DFT results

Si (space group Fd-3m), interstitial Au at the 90° Shockley partial, Burgers vector 1/6⟨112⟩, line along ⟨110⟩, glide plane (111), core structure: glide set, with the double-period reconstruction, one defect per 15.4 Å of line by r2SCAN (remark: this method missed its lab check) => Eb to the dislocation (Eb > 0 attractive), EF − E_VBM = 0.07 eV 1.45 eV, Eb to the dislocation (Eb > 0 attractive), EF − E_VBM = 0.59 eV 1.49 eV
SiC (space group P63mc), N on Si's site at the Si core of the Frank partial of vacancy type, 4H polytype, Burgers vector 1/4[0001], line along ⟨11-20⟩, fault plane (0001), lowest core structure found, one defect per 12.3 Å of line by HSE06 on r²SCAN geometries (remark: the same calculation in r2SCAN missed its lab check in Si; the core shifts or is rebuilt, so it depends on the defects' spacing) => defect–dislocation binding energy for q = +1, positive for attraction 5.55 eV, defect–dislocation binding energy for q = 0, positive for attraction 5.76 eV
GaAs (space group F-43m), Ni on Ga's site at the Ga core of the perfect 60° dislocation, Burgers vector 1/2⟨110⟩, line along ⟨110⟩, glide plane (111), core structure: glide set, with a 5/7 ring and a single period, one defect per 16.0 Å of line by HSE06 on r²SCAN geometries (remark: the same calculation in r2SCAN missed its lab check in Si) => defect–dislocation binding energy for q = 0, positive for attraction 1.15 eV